DFT results

- Si nitride Si-N bond cleavage by NH2O⁻ (Si(NHSiH3)3-NH2 cluster, aqueous phase), microsolvated by 3 extra waters, 1 mol/L etchant, associative route: ωB97M-V/SMD//B3LYP-D4 (remark: this method missed its lab check; a lower path may exist; ωB97M-V's Si-N barriers are far below those from measured etch rates) gas-phase electronic part of the Gibbs energy barrier at 25 °C -46.2 kJ/mol, continuum solvation part of the Gibbs energy barrier at 25 °C 34.6 kJ/mol, zero-point part of the Gibbs energy barrier at 25 °C 16.0 kJ/mol, thermal enthalpy part of the Gibbs energy barrier at 25 °C -3.4 kJ/mol, entropic (-TΔS) part of the Gibbs energy barrier at 25 °C 64.2 kJ/mol
- gas-phase reaction Zn(OH) → Zn + OH: a collision-limit estimate on ωB97M(2)//PBE0-D3(BJ) (remark: not checked against measurements) log10 of an upper bound on the high-pressure rate constant in s⁻¹ (200 °C) -5.4, log10 of an upper bound on the high-pressure rate constant in s⁻¹ (300 °C) -1.9, log10 of an upper bound on the high-pressure rate constant in s⁻¹ (400 °C) 0.6
- low-density non-crystalline InGaZnO4 (mass density 5.24 g/cm³), O atom (bonded to 2 In, 1 Ga and 1 Zn; 3.75 Å from the defect) at an O vacancy (charge +2; the missing O was bonded to 2 Ga and 2 Zn; nearest metals Zn at 1.8 Å, Zn at 2.5 Å, Ga at 2.5 Å, Ga at 2.6 Å and Zn at 3.5 Å): DFT (r2SCAN) (remark: not checked against measurements; a learned potential made the glass; includes a lasting rearrangement of the glass; without the cell's charged background, about 0.2 eV higher per unit of positive charge; with the core hole its sign may differ) initial-state O 1s binding-energy shift (relative to its element's mean in the defect-free film) 0.60 eV, initial-state O 1s binding-energy shift (relative to the same atom without the defect) -0.19 eV
- monoclinic ZrO2, Al–H complex (Al_{Zr}–H_{i}), lowest-energy configuration for each charge state: hybrid DFT (HSE06) (remark: it may have changed its form; not checked against measurements) change in formation energy at +2% biaxial strain in the (001) plane (charge 0) 195 meV
- Al-Sc compound Al3Sc (Pm-3m, cubic), vacancy-mediated In diffusion, substitutional on the Al site, paired with V_Al: DFT (r2SCAN) Bader charge of In (at the transition state) -1.02 e, magnetic moment of In (at the transition state) 0.0 μB, relaxation volume (at the transition state) 9.5 Å³, shortest In-Sc distance (at the transition state) 2.91 Å, shortest In-Al distance (at the transition state) 2.91 Å
- anatase TiO2 (I41/amd, tetragonal), Ti-site Cu (Cu_{Ti}), charge 0, spin 3/2, about C2v symmetry, nucleus: O with 2 Ti at 1.90 to 1.94 Å and 1 Cu at 1.99 Å, 1.99 Å from the atom with the most spin, mean of 2 alike: hybrid DFT (HSE06) (remark: a lower, rearranged state exists) isotropic ¹⁷O hyperfine coupling a -21.3 MHz, axial ¹⁷O hyperfine coupling b (A∥ = a + 2b) -6.46 MHz, quadrupole coupling eQVzz/h of ¹⁷O -3.77 MHz, field-gradient asymmetry η 0.22, net spin on the atom (in its Voronoi cell) 0.123 electrons, net s spin on the atom (in its PAW sphere) 0.008 electrons
- amorphous Al2O3 with 7.2 OH per nm², reaction C3H9Si* + H2 → C3H10Si + H* at a full inhibitor layer of hexamethyldisilazane (bound by SiMe3(NHSiMe3) + H* → SiC3H9* + SiC3H11N; 2.7 per nm²), 1.11 nm² cell, gas at 10 Pa: transition-state theory on r2SCAN+rVV10 (remark: this method missed its lab check on layers' densities and losses; one patch of a glass that a learned potential made; the slab has a lower form; with estimated vibrations) log10 of the prefactor of the reaction from the adsorbed state in s⁻¹ (250 °C) 10.5, log10 of the rate constant of the reaction from the adsorbed state in s⁻¹ (250 °C) -11.1
- aqueous cleavage of the Si-H bond of Si(SiH3)(CH3)(OH)-H (a cluster model of silicon with carbon) by HF2⁻, microsolvated by 3 extra waters, 1 mol/L etchant, associative route: DLPNO-CCSD(T)/CBS//B3LYP-D4 plus ωB97M-V/SMD solvation (remark: this method missed its lab check) Gibbs energy barrier at 25 °C (largest rise from the reactants or any minimum reached first) 66.1 kJ/mol, log10 of the Eyring rate per bond in s⁻¹ (25 °C, 1 mol/L of etchant) 1.2
- polar o-HfO2 with 18.8% of the cations replaced by Yb and 4.69% of the O sites left vacant as compensation, unstressed, one Hf26Yb6O61 special quasi-random structure, single-domain, long axis labelled 1, positive 3 along the polarization relative to the fluorite parent phase: DFT (r2SCAN) (remark: not checked against measurements; the polar phase is strongly distorted; a more distorted form of the stress-free polar phase is lower) elastic constant C11 332 GPa, elastic constant C22 409 GPa, elastic constant C33 400 GPa, elastic constant C23 134 GPa, elastic constant C13 103 GPa, elastic constant C12 132 GPa
- HF-induced Si–C bond scission in SiF3–CH3 (low-k OSG cluster model) in water, no further explicit waters, etchant at 1 mol/L, direct path with no adduct: DLPNO-CCSD(T)/CBS//B3LYP-D4 plus ωB97M-V/SMD solvation (remark: this method missed its lab check) Gibbs energy barrier at 25 °C (largest rise from the reactants or any minimum reached first) 182.8 kJ/mol, log10 of the Eyring rate per bond in s⁻¹ (25 °C, 1 mol/L of etchant) -19.2
- 4H-SiC, As–C complex (As_{Si}–C_{i}), 4H polytype, charge 0, spin 1/2, on the hexagonal site of Si, about Cs symmetry, nucleus: Si with 5 C at 1.85 to 2.16 Å, 2.16 Å from the atom with the most spin, mean of 2 alike: DD-PBE0 on HSE06 geometries (remark: the isotropic part lacks core polarization) isotropic ²⁹Si hyperfine coupling a -39.0 MHz, axial ²⁹Si hyperfine coupling b (A∥ = a + 2b) -2.77 MHz
- electron-induced breakup of a free CF3CN molecule into structurally rearranged CF3C⁺, a neutral nitrogen atom and 2 outgoing electrons, parent molecule: trifluoroacetonitrile: PBE0-D3(BJ)//ωB97X-D3(BJ) thermochemical threshold energy at 0 K 17.54 eV